Simulation summary

At the r2SCAN level, NbCo2Ni2Ag [Imm2] shows a net magnetic moment μ of 0.48 μB/atom.

According to BLYP, the (100) surface plane of Cd4HgSSe4 [Imm2] (slab thickness = 4.3 Å) (remark: doubtful: it includes the strain energy of another functional's geometry) has a surface formation energy of 0.17 J/m².

According to HSE06+D3(BJ), the neutral Ta(Hf) defect (next to 2 Se and 4 Te) in Hf2TaSe3Te3 [Cm] (27-atom supercell, elemental reference states) (remark: doubtful: it includes the strain energy of another functional's geometry) has a defect formation energy of 2.01 eV.

At the r2SCAN level, the (110) surface plane of Na5Cl4Br [C2/m] (slab thickness = 11.4 Å) shows a VBM depth below vacuum of 6.62 eV.